First-principles data

Ti_Ga at the (111) extrinsic stacking fault in GaAs (space group F4̄3m) (charge +1, relative to its site in the bulk on the polar fault's lower-energy side) was studied in HSE06 on r²SCAN geometries (VASP) (remark: not checked against measurements; uncertain by about 0.005 eV from the potential step across the fault), where its site energy (1.2 Å from the fault's middle towards the anion face, in cubic stacking) equals -0.046 eV, its site energy (2.0 Å from the fault's middle towards the cation face, in hexagonal stacking) equals -0.058 eV and its site energy (4.5 Å from the fault's middle towards the anion face, in hexagonal stacking) equals -0.064 eV. Within r2SCAN, a Zn atom (bonded to 4 O; 3.00 Å from the defect) at an O vacancy holding two H (charge 0; as two H on metals; the missing O was bonded to 1 In and 3 Zn; nearest metals Zn at 1.8 Å, In at 2.1 Å, Zn at 2.1 Å, Zn at 2.6 Å and Zn at 3.5 Å) in In-Ga-Zn oxide (amorphous, 1:1:2 metal atomic ratio) (remark: such values missed their lab check; a learned potential made the glass) is found to have a quadrupole coupling C_Q of ⁶⁷Zn of 24.8 MHz and a field-gradient asymmetry η of 0.70. Within r2SCAN, W on the Si site at the Σ11 (113)[11̄0] symmetric tilt grain boundary in fluorite CoSi₂ (one solute atom per 0.94 nm²) (remark: not checked against measurements; the host has moments that may be an artifact; the fracture surfaces are metastable) is found to have a Rice-Wang change in the work of separation per solute atom (negative if embrittling) (solute left where the cleavage finds it) of 0.67 eV, a change in the work of separation per area (solute left where the cleavage finds it) of 0.11 J/m² and a free-surface segregation energy from a substitutional site in bulk CoSi2 (negative if bound) (solute left where the cleavage finds it) of 0.41 eV. Within RPBE, a single Ru adatom on a 1-ML pseudomorphic Ag overlayer on Pt(111) (remark: not checked against measurements; the added element's arrangement is assumed) is found to have a hopping diffusion barrier in the easiest direction of 0.029 eV. the gas-phase reaction SiBrI3 → SiBrI2 + I was studied in CCSD(T)//PBE0-D3(BJ), where its reaction enthalpy at 298 K equals 275.5 kJ/mol. Within harmonic transition-state theory on rev-vdW-DF2, the reaction Al(N(CH3)2)(iPr-amd)* → Al(N(CH3)2)* + iPr-amd* on Al-terminated θ-CuAl2(001) (iPr-amd: N,N'-diisopropylacetamidinate) (remark: this method missed its lab check on barriers; the surface itself rearranges; only an estimate, as no saddle converged) is found to have a log10 of the forward rate constant in s⁻¹ (200 °C) of -1.0, a log10 of the forward rate constant in s⁻¹ (300 °C) of 1.2, a log10 of the forward rate constant in s⁻¹ (400 °C) of 2.8 and a log10 of the backward rate constant in s⁻¹ (300 °C, per site at unit coverages) of 3.0. Within harmonic transition-state theory on optB88-vdW//rev-vdW-DF2, the conversion of adsorbed ScHCl₂ and adsorbed hydrogen into adsorbed ScCl₂ and adsorbed H₂ on Al/Sc-terminated Al₃Sc(111) (remark: the same calculation in rev-vdW-DF2 missed its lab check on barriers; the saddle is only one stage's, and another may be higher; DFT didn't follow the whole path) is found to have a log10 of the forward rate constant in s⁻¹ (200 °C, per site at unit coverages) of 3.8, a log10 of the forward rate constant in s⁻¹ (300 °C, per site at unit coverages) of 5.5, a log10 of the forward rate constant in s⁻¹ (400 °C, per site at unit coverages) of 6.7 and a log10 of the backward rate constant in s⁻¹ (300 °C, per site at unit coverages) of 9.5. A Zn atom (bonded to 5 O; 2.58 Å from the defect) at an O vacancy (charge 0; the missing O was bonded to 1 Ga and 2 Zn; nearest metals Zn at 1.6 Å, Ga at 1.6 Å, Zn at 2.2 Å, Zn at 2.6 Å and Ga at 3.3 Å) in In-Ga-Zn oxide (amorphous, 1:3:6 metal atomic ratio) was studied in LAK on r²SCAN geometries (remark: such values missed their lab check; a learned potential made the glass), where its quadrupole coupling C_Q of ⁶⁷Zn equals 18.4 MHz. Within harmonic transition-state theory on RPBE//rev-vdW-DF2, CH₃NH₂* dissociation to CH₂NH₂* + H* on the CoSi(100) surface exposing both Co and Si is found to have a log10 of the forward rate constant in s⁻¹ (200 °C) of 0.5, a log10 of the forward rate constant in s⁻¹ (300 °C) of 2.5, a log10 of the forward rate constant in s⁻¹ (400 °C) of 3.9, a log10 of the backward rate constant in s⁻¹ (300 °C, per site at unit coverages) of 7.2 and a log10 of the reaction probability per collision from the gas (300 °C) of -7.9. CH₂NH* → CH₂* + NH* on Rh(111) was studied in harmonic transition-state theory on r²SCAN+rVV10//rev-vdW-DF2 (remark: the same calculation in rev-vdW-DF2 missed its lab check on barriers; the slab's lower magnetic state isn't used), where its log10 of the forward rate constant in s⁻¹ (200 °C) equals 0.0, its log10 of the forward rate constant in s⁻¹ (300 °C) equals 2.5, its log10 of the forward rate constant in s⁻¹ (400 °C) equals 4.2, its log10 of the backward rate constant in s⁻¹ (300 °C, per site at unit coverages) equals -2.3 and its log10 of the reaction probability per collision from the gas (300 °C) equals 0.0. Selenium on an iridium site at a coherent twin boundary (CTB) on (111) in Ir (space group Fm3̄m) was studied in r2SCAN (remark: not checked against measurements; a lower structure may be missing), where its segregation energy (on the site nearest the fault plane, negative if bound) equals -0.180 eV. The reaction Ni* + Cl* + HCOOH(g) → Ni(HCOO)* + HCl(g) at a top Ni atom (originally bonded to 5 Cl) on (101̄4) surface of NiCl₂ (1.44 nm² cell) was studied in rev-vdW-DF2//r²SCAN+rVV10 (remark: not checked against measurements), where its reaction energy of the ligand's uptake equals 0.49 eV. the gas-phase reaction Zr(hmds)(OMe)3 → Zr(OMe)3 + hmds (hmds: bis(trimethylsilyl)amido) was studied in a collision-limit estimate on r²SCAN-D4//PBE0-D3(BJ) (remark: not checked against measurements), where its log10 of an upper bound on the high-pressure rate constant in s⁻¹ (200 °C) equals -25.1, its log10 of an upper bound on the high-pressure rate constant in s⁻¹ (300 °C) equals -16.9 and its log10 of an upper bound on the high-pressure rate constant in s⁻¹ (400 °C) equals -11.2. Reacted SiH3(NEt2) (split into C4H12NSi (on Al and O) and H (on Al)) on pristine α-Al₂O₃(0001) (coverage 0.73 per nm²) was studied in r²SCAN on r²SCAN+rVV10 geometries (remark: other products may be lower), where its shift of the vacuum level by the adsorbate (relative to the adsorbate-free surface) equals -0.33 eV. Within RPBE ΔSCF on r²SCAN+rVV10 geometries, a surface W atom (bonded to H and 10 W; level with the adsorbate-free surface's top heavy atom; one of 2 alike) beside reacted SiHMe3 (split into C3H9Si (on W) and H (on W)) on bare W(110) (coverage 0.88 per nm²) (remark: its lab check passed, but had no case like this; other products may be lower) is found to have a core-level W 4f7/2 binding energy (from the Fermi level, calibrated to one measured line) of 31.20 eV and a core-level W 4f7/2 binding-energy shift (relative to the substrate's own line) of -0.20 eV. Within rev-vdW-DF2, Mo(111) slab with a SiH₃ adsorbate layer (1.2 nm² cell) (remark: lies above a mixture of thinner and denser layers in rev-vdW-DF2) is found to have a work function (1.7 per nm²) of 4.39 eV, a mean Bader charge per adsorbate (1.7 per nm²) of -0.65 e, a work function (2.5 per nm²) of 4.40 eV, a mean Bader charge per adsorbate (2.5 per nm²) of -0.64 e, a work function (3.3 per nm²) of 4.36 eV and a mean Bader charge per adsorbate (3.3 per nm²) of -0.62 e.